DFT results

Ru-Al compound RuAl (#221), Ru_i
functional: r2SCAN + transition-state theory with r2SCAN vibrations
remark: this method missed its lab check on diffusion in compounds; the barrier is too low for transition-state theory; uses lower magnetic states in which it wasn't relaxed
log10(D_defect / cm² s⁻¹) at 300 °C: -3.9

Al-Y compound Al3Y (#194), aluminum-on-yttrium-site plus yttrium monovacancy pair
functional: RPBE + transition-state theory with r2SCAN vibrations
remark: the same calculation in r2SCAN missed its lab check on diffusion in compounds
lg D of the defect itself, ⊥ c, 300 °C, D in cm² s⁻¹: -25.2

Al-Ta compound Al3Ta (#139), aluminum-on-tantalum-site plus tantalum monovacancy pair, D0_22 structure
functional: RPBE + transition-state theory with r2SCAN vibrations
remark: the same calculation in r2SCAN missed its lab check on diffusion in compounds
log₁₀ of the defect's own diffusivity parallel to c (cm²/s, not multiplied by defect concentration) at 300 °C: -43.8

Ta adatom on the mixed Si/Ta-terminated Ta2Si(110) surface (CuAl2 structure), ideal bulk truncation, energetically most favorable termination
functional: PBEsol + transition-state theory with r2SCAN vibrations
remark: the same calculation in r2SCAN missed its lab check on pure metals' adatoms; its lowest form is Ta on Si's site plus Si adatom; this ideal face wouldn't be stable in equilibrium
log10 of the surface-defect hopping diffusivity in cm²/s at 300 °C, transverse to [001]: -20.8
log10 [δ_sD_s (cm³/s)] across [001], 100 °C, stoichiometric compound: -56.9
log10 [δ_sD_s (cm³/s)] across [001], 300 °C, stoichiometric compound: -40.2
log10 [δ_sD_s (cm³/s)] across [001], 400 °C, stoichiometric compound: -35.6

the Si adatom on Rh/Si-terminated B20 RhSi(100), ideal cut, lowest-energy termination
functional: RPBE + transition-state theory with r2SCAN vibrations
remark: the same calculation in r2SCAN missed its lab check on pure metals' adatoms
log10 D_slow (defect diffusivity in cm²/s along the slower of two orthogonal surface axes, 300 °C): -7.1
base-10 logarithm of the surface mass diffusivity δD in cm³/s for the stoichiometric crystal at 100 °C, along the slower of two orthogonal in-plane directions: -31.1
base-10 logarithm of the surface mass diffusivity δD in cm³/s for the stoichiometric crystal at 300 °C, along the slower of two orthogonal in-plane directions: -23.4
base-10 logarithm of the surface mass diffusivity δD in cm³/s for the stoichiometric crystal at 400 °C, along the slower of two orthogonal in-plane directions: -21.2

the Os vacancy on Al-terminated CsCl-type OsAl(100), ideal cut, lowest-energy termination
functional: PBEsol + transition-state theory with r2SCAN vibrations
remark: the same calculation in r2SCAN missed its lab check on pure metals' adatoms
log₁₀(Dd / cm² s⁻¹) at 300 °C: -24.7
log10 of the surface diffusion coefficient for mass transport times layer thickness, δD_s in cm³/s, at 100 °C for the stoichiometric crystal: -56.8
log10 of the surface diffusion coefficient for mass transport times layer thickness, δD_s in cm³/s, at 300 °C for the stoichiometric crystal: -39.7
log10 of the surface diffusion coefficient for mass transport times layer thickness, δD_s in cm³/s, at 400 °C for the stoichiometric crystal: -34.9

hafnium monovacancy on the mixed hafnium–silicon termination of FeB-type HfSi(001), ideal bulk truncation, energetically most favorable termination
functional: RPBE + transition-state theory with r2SCAN vibrations
remark: the same calculation in r2SCAN missed its lab check on pure metals' adatoms; a lower path may exist; this ideal face wouldn't be stable in equilibrium
log10 of the surface-defect hopping diffusivity in cm²/s at 300 °C, transverse to [010]: -29.7
log10 [δ_sD_s (cm³/s)] across [010], 100 °C, stoichiometric compound: -60.8
log10 [δ_sD_s (cm³/s)] across [010], 300 °C, stoichiometric compound: -42.6
log10 [δ_sD_s (cm³/s)] across [010], 400 °C, stoichiometric compound: -37.5

vacant Al site at the La-terminated (331) surface of C15-phase Al2La, ideal bulk truncation, energetically most favorable termination
functional: r2SCAN + transition-state theory with r2SCAN vibrations
remark: this method missed its lab check on pure metals' adatoms; uses lower magnetic states in which it wasn't relaxed; this ideal face wouldn't be stable in equilibrium
log₁₀(D∥ / cm² s⁻¹) of the defect at 300 °C, parallel to [-110]: -10.5
decimal logarithm of the thickness-weighted surface mass diffusivity δD in cm³/s at 100 °C, [-110] direction, in the stoichiometric crystal: -31.4
decimal logarithm of the thickness-weighted surface mass diffusivity δD in cm³/s at 300 °C, [-110] direction, in the stoichiometric crystal: -23.7
decimal logarithm of the thickness-weighted surface mass diffusivity δD in cm³/s at 400 °C, [-110] direction, in the stoichiometric crystal: -21.5

isolated surface vacancy on fcc-Cu(210), non-reconstructed surface
functional: PBEsol + transition-state theory with r2SCAN vibrations
remark: the same calculation in r2SCAN missed its lab check on pure metals' adatoms; this ideal face wouldn't be stable in equilibrium
log10 of the surface-defect hopping diffusivity in cm²/s at 300 °C, transverse to [001]: -8.6

the Cu adatom on Al/Cu-terminated C2/m CuAl(20-1), top atoms shifted to the lowest form found in the cut's own cell, cell with β = 125°
functional: RPBE + transition-state theory with r2SCAN vibrations
remark: the same calculation in r2SCAN missed its lab check on pure metals' adatoms; this form of the face wouldn't be stable in equilibrium
log₁₀(D∥ / cm² s⁻¹) of the defect at 300 °C, parallel to [0-10]: -7.2
decimal logarithm of the thickness-weighted surface mass diffusivity δD in cm³/s at 100 °C, [0-10] direction, in the stoichiometric crystal: -23.5
decimal logarithm of the thickness-weighted surface mass diffusivity δD in cm³/s at 300 °C, [0-10] direction, in the stoichiometric crystal: -18.9
decimal logarithm of the thickness-weighted surface mass diffusivity δD in cm³/s at 400 °C, [0-10] direction, in the stoichiometric crystal: -17.6

Ni2Si (nickel silicide) (#62), V_NiV_Si
functional: r2SCAN + transition-state theory with r2SCAN vibrations
remark: this method missed its lab check on diffusion in compounds; a lower path may exist
log₁₀ of the defect's own diffusivity parallel to c (cm²/s, not multiplied by defect concentration) at 300 °C: -11.7

NiSi (Pnma), Ni-Si divacancy
functional: r2SCAN + transition-state theory with r2SCAN vibrations
remark: this method missed its lab check on diffusion in compounds; a lower path may exist
log₁₀ of the defect's own diffusivity parallel to c (cm²/s, not multiplied by defect concentration) at 300 °C: -11.2

vacancy on the Si sublattice at the Lu-terminated (010) surface of CrB-type LuSi, ideal bulk truncation, energetically most favorable termination
functional: r2SCAN + transition-state theory with r2SCAN vibrations
remark: this method missed its lab check on pure metals' adatoms; uses lower magnetic states in which it wasn't relaxed; this ideal face wouldn't be stable in equilibrium
log10 of the surface-defect hopping diffusivity in cm²/s at 300 °C, transverse to [001]: -27.2
log10 [δ_sD_s (cm³/s)] across [001], 100 °C, stoichiometric compound: -69.6
log10 [δ_sD_s (cm³/s)] across [001], 300 °C, stoichiometric compound: -48.1
log10 [δ_sD_s (cm³/s)] across [001], 400 °C, stoichiometric compound: -42.1

Sc vacancy on Al-terminated L12 Al3Sc(110), ideal bulk truncation, energetically most favorable termination
functional: PBEsol + transition-state theory with r2SCAN vibrations
remark: the same calculation in r2SCAN missed its lab check on pure metals' adatoms; a lower path may exist
log₁₀(D∥ / cm² s⁻¹) of the defect at 300 °C, parallel to [001]: -18.2
decimal logarithm of the thickness-weighted surface mass diffusivity δD in cm³/s at 100 °C, [001] direction, in the stoichiometric crystal: -49.4
decimal logarithm of the thickness-weighted surface mass diffusivity δD in cm³/s at 300 °C, [001] direction, in the stoichiometric crystal: -34.5
decimal logarithm of the thickness-weighted surface mass diffusivity δD in cm³/s at 400 °C, [001] direction, in the stoichiometric crystal: -30.4

Pt2Si (I4/mmm), interstitial Si
functional: r2SCAN + transition-state theory with r2SCAN vibrations
remark: this method missed its lab check on diffusion in compounds; a lower path may exist
log₁₀ of the defect's own diffusivity parallel to c (cm²/s, not multiplied by defect concentration) at 300 °C: -13.9

surface Si vacancy on Sc/Si-terminated ScSi(010) (CrB structure), ideal bulk truncation, energetically most favorable termination
functional: r2SCAN + transition-state theory with r2SCAN vibrations
remark: this method missed its lab check on pure metals' adatoms; uses lower magnetic states in which it wasn't relaxed
log₁₀(D∥ / cm² s⁻¹) of the defect at 300 °C, parallel to [001]: -24.5
decimal logarithm of the thickness-weighted surface mass diffusivity δD in cm³/s at 100 °C, [001] direction, in the stoichiometric crystal: -68.9
decimal logarithm of the thickness-weighted surface mass diffusivity δD in cm³/s at 300 °C, [001] direction, in the stoichiometric crystal: -47.4
decimal logarithm of the thickness-weighted surface mass diffusivity δD in cm³/s at 400 °C, [001] direction, in the stoichiometric crystal: -41.4

Al-Li compound Al3Li (#221), Al_i
functional: r2SCAN + transition-state theory with r2SCAN vibrations
remark: this method missed its lab check on diffusion in compounds; its lowest form is Al on Li's site plus Li interstitial; the barrier is too low for transition-state theory; an unusually small prefactor, for which the harmonic approximation is untested
log10(D_defect / cm² s⁻¹) at 300 °C: -1.9

Al3Hf (I4/mmm), Al vacancy, D022 structure
functional: r2SCAN + transition-state theory with r2SCAN vibrations
remark: this method missed its lab check on diffusion in compounds
lg D of the defect itself, ⊥ c, 300 °C, D in cm² s⁻¹: -11.9

Au-Al compound AuAl (#11), gold-on-aluminum-site plus aluminum monovacancy pair, beta = 92°
functional: PBEsol + transition-state theory with r2SCAN vibrations
remark: the same calculation in r2SCAN missed its lab check on diffusion in compounds; a lower path may exist
log10 Dd ∥ b (defect diffusivity in cm²/s, T = 300 °C): -8.7

Al monovacancy on C15 Al2Sc(111) with Al termination, ideal bulk truncation, energetically most favorable termination
functional: r2SCAN + transition-state theory with r2SCAN vibrations
remark: this method missed its lab check on pure metals' adatoms
log₁₀(Dd / cm² s⁻¹) at 300 °C: -7.2
log10 of the surface diffusion coefficient for mass transport times layer thickness, δD_s in cm³/s, at 100 °C for the stoichiometric crystal: -30.7
log10 of the surface diffusion coefficient for mass transport times layer thickness, δD_s in cm³/s, at 300 °C for the stoichiometric crystal: -23.0
log10 of the surface diffusion coefficient for mass transport times layer thickness, δD_s in cm³/s, at 400 °C for the stoichiometric crystal: -20.9

TiSi (titanium silicide) (#62), V_TiV_Si
functional: RPBE + transition-state theory with r2SCAN vibrations
remark: the same calculation in r2SCAN missed its lab check on diffusion in compounds
log10 Dd ∥ b (defect diffusivity in cm²/s, T = 300 °C): -13.0

Ca monovacancy on C15 Al2Ca(311) with Ca termination, ideal bulk truncation, energetically most favorable termination
functional: r2SCAN + transition-state theory with r2SCAN vibrations
remark: this method missed its lab check on pure metals' adatoms; its lowest form is Al vacancy plus Al on Ca's site; a lower path may exist; this ideal face wouldn't be stable in equilibrium
log₁₀(D∥ / cm² s⁻¹) of the defect at 300 °C, parallel to [0-11]: -12.6
decimal logarithm of the thickness-weighted surface mass diffusivity δD in cm³/s at 100 °C, [0-11] direction, in the stoichiometric crystal: -38.0
decimal logarithm of the thickness-weighted surface mass diffusivity δD in cm³/s at 300 °C, [0-11] direction, in the stoichiometric crystal: -28.5
decimal logarithm of the thickness-weighted surface mass diffusivity δD in cm³/s at 400 °C, [0-11] direction, in the stoichiometric crystal: -25.9

CaSi (Cmcm), Si on Ca's site paired with one Ca vacancy
functional: RPBE + transition-state theory with r2SCAN vibrations
remark: the same calculation in r2SCAN missed its lab check on diffusion in compounds; a lower path may exist
log10 Dd ∥ b (defect diffusivity in cm²/s, T = 300 °C): -9.4

Si_ad on Si-terminated ZrSi(010) (CrB type), ideal bulk truncation, energetically most favorable termination
functional: RPBE + transition-state theory with r2SCAN vibrations
remark: the same calculation in r2SCAN missed its lab check on pure metals' adatoms
log10 of the surface-defect hopping diffusivity in cm²/s at 300 °C, transverse to [001]: -9.9
log10 [δ_sD_s (cm³/s)] across [001], 100 °C, stoichiometric compound: -28.0
log10 [δ_sD_s (cm³/s)] across [001], 300 °C, stoichiometric compound: -21.6
log10 [δ_sD_s (cm³/s)] across [001], 400 °C, stoichiometric compound: -19.8

Mo adatom on Mo/Si-terminated A15 Mo3Si(100), ideal bulk truncation, energetically most favorable termination
functional: RPBE + transition-state theory with r2SCAN vibrations
remark: the same calculation in r2SCAN missed its lab check on pure metals' adatoms
log10 D_slow (defect diffusivity in cm²/s along the slower of two orthogonal surface axes, 300 °C): -16.6
base-10 logarithm of the surface mass diffusivity δD in cm³/s for the stoichiometric crystal at 100 °C, along the slower of two orthogonal in-plane directions: -48.3
base-10 logarithm of the surface mass diffusivity δD in cm³/s for the stoichiometric crystal at 300 °C, along the slower of two orthogonal in-plane directions: -34.8
base-10 logarithm of the surface mass diffusivity δD in cm³/s for the stoichiometric crystal at 400 °C, along the slower of two orthogonal in-plane directions: -31.1

Al-Ni compound Al3Ni (#62), aluminum-on-nickel-site plus nickel monovacancy pair
functional: PBEsol + transition-state theory with r2SCAN vibrations
remark: the same calculation in r2SCAN missed its lab check on diffusion in compounds; a lower path may exist
log10 Dd ∥ a (defect diffusivity in cm²/s, T = 300 °C): -25.2

Rh vacancy on Rh-terminated Pnma Rh2Si(100), ideal bulk truncation, energetically most favorable termination
functional: RPBE + transition-state theory with r2SCAN vibrations
remark: the same calculation in r2SCAN missed its lab check on pure metals' adatoms; a lower path may exist; a lower form of the defect may exist
log10 of the surface-defect hopping diffusivity in cm²/s at 300 °C, transverse to [010]: -18.8
log10 [δ_sD_s (cm³/s)] across [010], 100 °C, stoichiometric compound: -40.2
log10 [δ_sD_s (cm³/s)] across [010], 300 °C, stoichiometric compound: -29.2
log10 [δ_sD_s (cm³/s)] across [010], 400 °C, stoichiometric compound: -26.1

Ni-Al compound Ni5Al3 (#65), aluminum-on-nickel-site plus nickel monovacancy pair, axes labelled so that a is shorter than b
functional: r2SCAN + transition-state theory with r2SCAN vibrations
remark: this method missed its lab check on diffusion in compounds; a lower path may exist
log10 Dd ∥ b (defect diffusivity in cm²/s, T = 300 °C): -22.1

Al-Ir compound Al3Ir (#194), Ir_i
functional: r2SCAN + transition-state theory with r2SCAN vibrations
remark: this method missed its lab check on diffusion in compounds; a lower path may exist; may depend on the cell's size; may not be converged with the cell's size; the crystal distorts easily, so it may depend on the cell; an unusually large prefactor, for which the harmonic approximation is untested
log₁₀ of the defect's own diffusivity parallel to c (cm²/s, not multiplied by defect concentration) at 300 °C: -20.7

vacancy on the Rh sublattice at the Al-terminated (111) surface of CsCl-type RhAl, ideal bulk truncation, energetically most favorable termination
functional: PBEsol + transition-state theory with r2SCAN vibrations
remark: the same calculation in r2SCAN missed its lab check on pure metals' adatoms; this ideal face wouldn't be stable in equilibrium
log₁₀(Dd / cm² s⁻¹) at 300 °C: -24.3
log10 of the surface diffusion coefficient for mass transport times layer thickness, δD_s in cm³/s, at 100 °C for the stoichiometric crystal: -54.4
log10 of the surface diffusion coefficient for mass transport times layer thickness, δD_s in cm³/s, at 300 °C for the stoichiometric crystal: -39.5
log10 of the surface diffusion coefficient for mass transport times layer thickness, δD_s in cm³/s, at 400 °C for the stoichiometric crystal: -35.3

ZrSi2 (zirconium silicide) (#63), zirconium-on-silicon-site plus silicon monovacancy pair
functional: RPBE + transition-state theory with r2SCAN vibrations
remark: the same calculation in r2SCAN missed its lab check on diffusion in compounds; a lower path may exist
log10 Dd ∥ b (defect diffusivity in cm²/s, T = 300 °C): -22.5

Al vacancy on Al-terminated D023 Al3Zr(112), ideal bulk truncation, energetically most favorable termination
functional: r2SCAN + transition-state theory with r2SCAN vibrations
remark: this method missed its lab check on pure metals' adatoms; a lower path may exist; may include the magnetism of the slab's underside
log10 of the surface-defect hopping diffusivity in cm²/s at 300 °C, transverse to [-110]: -13.4
log10 [δ_sD_s (cm³/s)] across [-110], 100 °C, stoichiometric compound: -44.5
log10 [δ_sD_s (cm³/s)] across [-110], 300 °C, stoichiometric compound: -32.1
log10 [δ_sD_s (cm³/s)] across [-110], 400 °C, stoichiometric compound: -28.7